First-principles data

HfO2 (Pca21), Al on Hf's site next to Ta on Hf's site; HSE06; transition level above valence band (+2/+1) 0.37 eV; transition level below conduction band (+2/+1) 5.71 eV; transition level above valence band (+1/0) 0.87 eV; transition level below conduction band (+1/0) 5.21 eV; transition level above valence band (0/-1) 4.99 eV; transition level below conduction band (0/-1) 1.10 eV
monoclinic GeSiS3 (P2_1/c), silicon-site vacancy (VSi); r²SCAN+rVV10 with HSE06 band edges (remark: further charges may be stable); transition level above valence band (0/-1) 0.99 eV; transition level below conduction band (0/-1) 1.90 eV; transition level above valence band (-1/-2) 1.04 eV; transition level below conduction band (-1/-2) 1.86 eV; transition level above valence band (-2/-4) 2.03 eV; transition level below conduction band (-2/-4) 0.87 eV
defect chalcopyrite zinc thiogallate, antisite sulfur on the gallium sublattice (SGa), site 2c at 0 0.5 0.25; HSE06 (remark: further charges may be stable); transition level above valence band (-1/-2) 2.99 eV; transition level below conduction band (-1/-2) 0.55 eV; transition level above valence band (-2/-3) 3.00 eV; transition level below conduction band (-2/-3) 0.55 eV
cubic calcium scandate (CaSc2O4) (Fd-3m), scandium-site vacancy (VSc); r²SCAN with HSE06 band edges; transition level above valence band (-2/-3) 1.90 eV; transition level below conduction band (-2/-3) 3.67 eV
wurtzite-derived Mg2PN3, magnesium-site neodymium (NdMg); r²SCAN with HSE06 band edges (remark: 4f levels left out); transition level above valence band (+1/0) 4.03 eV; transition level below conduction band (+1/0) 1.03 eV; transition level above valence band (0/-1) 4.10 eV; transition level below conduction band (0/-1) 0.96 eV; transition level above valence band (-1/-3) 4.93 eV; transition level below conduction band (-1/-3) 0.13 eV
BaBPO5 (P3221), O vacancy, site 3b at 0.96 0 1/6; r²SCAN with HSE06 band edges (remark: further charges may be stable); transition level above valence band (+2/0) 3.60 eV; transition level below conduction band (+2/0) 3.93 eV
tetragonal ZnBaAsF (P4/nmm), zinc-site lithium (LiZn); r²SCAN with HSE06 band edges; transition level above valence band (0/-1) 0.04 eV; transition level below conduction band (0/-1) 0.97 eV
tetragonal CdMgGe2As4 (I-4), germanium-site vacancy (VGe), site 2d at 0 0.5 0.75; r²SCAN+rVV10 with HSE06 band edges (remark: further charges may be stable); transition level above valence band (+2/0) 0.04 eV; transition level below conduction band (+2/0) 1.07 eV; transition level above valence band (0/-2) 1.06 eV; transition level below conduction band (0/-2) 0.05 eV
monoclinic Mg3TeSe2 (Cc), selenium-site fluorine (FSe), site 4a at 0.39 0.25 0.63; HSE06; transition level above valence band (+1/0) 2.59 eV; transition level below conduction band (+1/0) 0.66 eV; transition level above valence band (0/-1) 2.63 eV; transition level below conduction band (0/-1) 0.62 eV
monoclinic Hf4Ca3SrO12 (Pm), antisite hafnium on the calcium sublattice (HfCa), site 1a at 0.48 0 0.51; r²SCAN with HSE06 band edges (remark: further charges may be stable); transition level above valence band (+2/+1) 5.37 eV; transition level below conduction band (+2/+1) 0.70 eV
T-yttrium tantalate, interstitial hydrogen (H_i); r²SCAN with HSE06 band edges; transition level above valence band (+1/-1) 4.03 eV; transition level below conduction band (+1/-1) 2.03 eV
zinc-blende cadmium telluride (F-43m), cadmium self-interstitial (Cd_i); r²SCAN+rVV10 with HSE06 band edges (remark: further charges may be stable); transition level above valence band (+2/+1) 1.19 eV; transition level below conduction band (+2/+1) 0.38 eV; transition level above valence band (+1/0) 1.30 eV; transition level below conduction band (+1/0) 0.27 eV